{"formula": "Ga3AgBa", "sg": "I4mm", "xc": "r²SCAN+D4+SOC", "average DOS within approximately ±0.4 eV of the Fermi level [states/eV per atom]": 0.408}
{"formula": "RhIrMoW", "sg": "Pmmm", "case": "Mn_{Rh} defect, on 1 of 8 sublattice sites", "xc": "DFT (PBEsol)", "average DOS within approximately ±0.4 eV of the Fermi level [states/eV per atom]": 0.610, "degree of spin polarisation around EF [%]": -4.85, "total spin magnetic moment of the cell [Bohr magnetons]": 1.536, "maximum atom-resolved spin moment [Bohr magnetons]": 1.550}
{"formula": "InRhLa4", "sg": "C2/c", "case": "Hg_{In} defect, on 1 of 4 sublattice sites", "xc": "optB88-vdW", "average DOS within approximately ±0.4 eV of the Fermi level [states/eV per atom]": 1.107}
{"formula": "PdNbSi", "sg": "Pnma", "case": "Au_{Pd} defect, on 1 of 8 sublattice sites", "xc": "HSE06 hybrid DFT", "average DOS within approximately ±0.4 eV of the Fermi level [states/eV per atom]": 0.403}
{"formula": "iridium monoboride", "sg": "P-6m2", "xc": "DFT (PBEsol)", "average DOS within approximately ±0.4 eV of the Fermi level [states/eV per atom]": 0.345}
{"formula": "FeMn5Ge3", "sg": "P6_3/mcm", "xc": "HSE03", "average DOS within approximately ±0.4 eV of the Fermi level [states/eV per atom]": 0.343, "degree of spin polarisation around EF [%]": -47.24, "maximum atom-resolved spin moment [Bohr magnetons]": 3.568}
{"formula": "InB4Sb5", "sg": "Cm", "case": "V_{B} (q = 0) defect (site 2 of 2), 30 atoms per supercell", "xc": "HISS", "average DOS within approximately ±0.4 eV of the Fermi level [states/eV per atom]": 0.168}
{"formula": "Nb3Te4", "sg": "P6_3/m", "xc": "TASK", "average DOS within approximately ±0.4 eV of the Fermi level [states/eV per atom]": 0.364}
{"formula": "GaCu4P10", "sg": "R3m", "case": "V_{P} (q = 0) defect (site 4 of 4), 30 atoms per supercell", "xc": "r2SCAN meta-GGA", "average DOS within approximately ±0.4 eV of the Fermi level [states/eV per atom]": 0.234}
{"formula": "NbTa4Ge3", "sg": "I4/mcm", "xc": "optB88-vdW", "average DOS within approximately ±0.4 eV of the Fermi level [states/eV per atom]": 0.526}
{"formula": "NbTa3Hf3C7", "sg": "P1", "xc": "r²SCAN+D3(BJ)", "average DOS within approximately ±0.4 eV of the Fermi level [states/eV per atom]": 0.258}
{"formula": "AlPdPt2", "sg": "Fmmm", "xc": "r²SCAN-L", "average DOS within approximately ±0.4 eV of the Fermi level [states/eV per atom]": 0.556}